1. a-SiO₂ (4.1 OH/nm²), reaction [C4H9O3P]H* + Hf(NMe2)4 → [C4H9O3P]Hf(NMe2)3* + HNMe2 (Hf(NMe2)4 = tetrakis(dimethylamido)hafnium) at a full inhibitor layer of butylphosphonic acid (bound by BuPO3H2 + OH* → PC4H10O3* + H2O; 3.4 per nm²), less one molecule per cell,, supercell area 1.45 nm², p_gas = 10 Pa: transition-state theory on ωB97M-V//r2SCAN+rVV10 (remark: not checked against measurements; a chelated product may be lower; an upper limit; one patch of a glass that a learned potential made; the slab has a lower form; with estimated vibrations) log₁₀ of the net reaction rate per surface site (s⁻¹) at 150 °C, side reactions ignored 4.1, log₁₀ of the net reaction rate per surface site (s⁻¹) at 250 °C, side reactions ignored 4.1, log₁₀ of the net reaction rate per surface site (s⁻¹) at 350 °C, side reactions ignored 4.0